DFT results

RuTi4Al5 in P4/mmm by LDA (remark: doubtful: it includes the strain energy of another functional's geometry) => enthalpy of formation -0.44 eV per atom
CrMoPt6 in P-6m2, hexagonal by MACE-MPA-0 (machine-learned potential) => enthalpy of formation -0.22 eV per atom
ScAg5 in C2/m, monoclinic by SevenNet-0 (machine-learned potential) => enthalpy of formation -0.16 eV per atom
ZrMoSi2C4 in P3m1, trigonal by MACE-MPA-0 (machine-learned potential) (remark: doubtful: it relaxed to a cell whose proportions differ from the given one's by over 8%) => enthalpy of formation 0.12 eV per atom
SbGa4NAs4 in R3m, rhombohedral by WC (remark: doubtful: it includes the strain energy of another functional's geometry) => enthalpy of formation -0.15 eV per atom
MoWIr4Al2 in P4/mmm by r²SCAN => enthalpy of formation -0.69 eV per atom
MoZrSeTe3 in P3m1, trigonal by optB86b-vdW (remark: doubtful: it includes the strain energy of another functional's geometry) => enthalpy of formation -0.60 eV per atom
CoAgCu2 in Pmm2, orthorhombic by HSE06 (remark: doubtful: it includes the strain energy of another functional's geometry) => enthalpy of formation 0.13 eV per atom
Na4Cu2I5Cl in C2/m by HSE06 => enthalpy of formation -1.09 eV per atom
Ca2Pt2Pd2P3 in I-4m2, tetragonal by AM05 (remark: doubtful: it includes the strain energy of another functional's geometry) => enthalpy of formation -0.98 eV per atom
VRe in Imma by SCAN (remark: doubtful: it includes the strain energy of another functional's geometry) => enthalpy of formation -0.47 eV per atom
PtNb2S6 in C2/m by LDA (remark: doubtful: it includes the strain energy of another functional's geometry) => enthalpy of formation -1.00 eV per atom
LuScRh2Te2 in P-4m2, tetragonal by PBEsol => enthalpy of formation -1.08 eV per atom
LaCu7O12 in Im-3, cubic by LDA (remark: doubtful: it includes the strain energy of another functional's geometry) => enthalpy of formation -1.17 eV per atom
La2Sn2Ge in Cmcm, orthorhombic by LAK (remark: doubtful: it includes the strain energy of another functional's geometry) => enthalpy of formation -0.61 eV per atom
Au2MgSiS3Se in Cm by PBEsol+D3(BJ) (remark: doubtful: it includes the strain energy of another functional's geometry) => enthalpy of formation -0.48 eV per atom
ZrTi2SnS8 in C2/m, monoclinic by PET-MAD-S 1.6 (machine-learned potential) => enthalpy of formation -1.32 eV per atom
FeAlO4 in I41md, tetragonal by OFR2 (remark: doubtful: it includes the strain energy of another functional's geometry) => enthalpy of formation -1.92 eV per atom
Ni3Sn in P63/mmc by SevenNet-0 (machine-learned potential) => enthalpy of formation -0.20 eV per atom; vs measured: formation enthalpy -0.252 eV/atom (298 K)
InAl4PSb4 in I-4, tetragonal by PBEsol => enthalpy of formation -0.17 eV per atom
KScSiSe2S2 in P21, monoclinic by r²SCAN => enthalpy of formation -1.41 eV per atom
PbCd4S5 in Imm2 by PET-MAD-S 1.6 (machine-learned potential) => enthalpy of formation -0.74 eV per atom
AuSi in P63/mmc, hexagonal by RPA@r2SCAN => enthalpy of formation 0.30 eV per atom
LaNiSn in P63/mmc, hexagonal by PET-OMat-S (machine-learned potential) => enthalpy of formation -0.59 eV per atom
AcAgSeO6 in P312, trigonal by r²SCAN => enthalpy of formation -1.36 eV per atom
LuPdSn2 in P4/nmm, tetragonal by r²SCAN => enthalpy of formation -0.64 eV per atom
Ga6SbN2As5 in Cm, monoclinic by PET-OMat-S (machine-learned potential) => enthalpy of formation -0.06 eV per atom
U2Cr3Si in P63/mmc, hexagonal by MACE-MPA-0 (machine-learned potential) => enthalpy of formation -0.09 eV per atom
GaAs3Sb4Se4Te8 in Pm, monoclinic by rev-vdW-DF2 => enthalpy of formation -0.14 eV per atom
HfZr2Ru4Ge2Si2 in Immm, orthorhombic by HSE06 => enthalpy of formation -0.87 eV per atom
PbCdS2 in P4/mmm, tetragonal by LDA => enthalpy of formation -0.55 eV per atom
ZrIn6 in Fm-3m, cubic by MS2 (remark: doubtful: it includes the strain energy of another functional's geometry) => enthalpy of formation -0.14 eV per atom